Cd4GeSiO8 (space group P2/m), (010) plane strained biaxially by +0.8% by PBE0-1/3 -> theoretical lowest direct bandgap 3.801 eV
Au2CuIn4 (space group R-3m) by r2SCAN -> calculated density 9.953 g/cc, nearest-neighbor distance averaged over all atoms 2.689 Å, unit-cell edge length a 4.374 Å, unit cell dimension c 27.70 Å, average distance from the In site to its first coordination shell 3.023 Å
YLuCl2Br4 (space group C2), +1.5% biaxial strain in the (001) plane by rev-vdW-DF2 -> elastic strain energy 1.517 meV per atom, average in-plane stress (tensile positive) 0.570 GPa
Cs2CaPb2Te4 (space group C2/m) by r2SCAN -> E_f -1.08 eV atom⁻¹
Ag2Se3 (space group Fdd2) by HSE06 -> theoretical lowest direct bandgap 1.023 eV
SrCaSn2O6 (space group P4/mmm) by r2SCAN (remark: doubtful: two programs disagree under PBEsol) -> theoretical E_gap 2.36 eV
Ti5In11 (space group P4mm) by r2SCAN -> E_f -0.16 eV atom⁻¹
Fe2Co2Al3Si (space group P4/mmm), +2% uniaxial strain along [001] by PBEsol -> unit-cell edge length a 2.798 Å, unit cell dimension c 11.46 Å, calculated density 6.266 g/cc, nearest-neighbor distance averaged over all atoms 2.408 Å, minimum first-shell coordination distance d_min of Fe 2.427 Å, largest Fe–ligand distance in the first coordination shell 2.463 Å